LAK on r²SCAN geometries run on amorphous InGaZnO4 (cooled at 3 K/ps), Zn atom (bonded to 4 O; 3.53 Å from the defect) at an O vacancy (charge 0; the missing O was bonded to 2 Ga and 2 Zn; nearest metals Ga at 1.5 Å, Zn at 1.8 Å, Zn at 1.9 Å, Ga at 2.4 Å and Zn at 3.5 Å) (remark: such values missed their lab check; a learned potential made the glass) finished: quadrupole coupling C_Q of ⁶⁷Zn = -31.4 MHz